We ran MACE-MPA-0 (machine-learned potential) on C2Fe2La [I4/mmm] (+3% biaxial strain in the (001) plane) and found that its lowest zone-centre optic mode frequency (negative when imaginary) is 84.42 cm⁻¹.

When Sc2Te3 [P21/m] is calculated with SevenNet-0 (machine-learned potential), the lowest zone-centre optic mode frequency (negative when imaginary) is 42.52 cm⁻¹.